## Fe8Al2Si in C2/m, non-spin-polarized
r²SCAN results
remark: doubtful: it includes the strain energy of another functional's geometry
energy relative to the ferromagnetic start: 594.0 meV per Fe atom

## Mg2Hg2ZnTe5 in R3m
r²SCAN results
density of states within about 0.2 eV of the Fermi level: 0.417 states/eV per atom

## InO in Immm
mBJ results
mean electron mass: 0.23 electron masses

## KBiZr2O6 in R3
MACE-MPA-0 (machine-learned potential) results
remark: without LO-TO splitting
top optical phonon: 728 cm⁻¹

## SnZr3Se6Te2 in P3m1, 4.5 GPa
r²SCAN+rVV10 results
lattice constant a: 3.768 Å
lattice constant c: 24.02 Å
density: 6.306 g/cm³
mean distance to the nearest neighbour: 2.706 Å
mean distance from the Sn site to its 6 nearest neighbours: 2.775 Å

## MnNi6Zn in P-6m2, under uniaxial strain of -1.2% in the [1-100] direction
PBEsol+DMFT results
computed band gap: 0.00 eV

## Pt3Te2 in R32
PBEsol results
energy of formation: -0.23 eV per atom

## UAs2 (uranium diarsenide) in Pnma
r²SCAN results
energy of formation: -0.87 eV per atom
observed: UAs2 (P4/nmm): formation enthalpy -252 kJ/mol (298 K)

## Sr2NiAg in P6_3/mmc
r²SCAN results
bulk modulus: 25 GPa

## UNi5Al2 in I4/mmm
HSE06 results
net moment: 0.25 μB per atom

## Be8HfNb3 in Fmmm
PBEsol+SOC results
volume: 11.7 Å³ per atom

## MgLaIrGe2 in I-4m2
HSEsol results
density of states within about 0.2 eV of the Fermi level: 0.303 states/eV per atom